With r²SCAN, we obtain for LaSc4Au5 in P4/mmm an elastic constant (C11) of 138 GPa, an elastic constant (C12) of 86.1 GPa, an elastic constant (C13) of 86.3 GPa, an elastic constant (C33) of 160 GPa, an elastic constant (C44) of 41.5 GPa and an elastic constant (C66) of 48.9 GPa.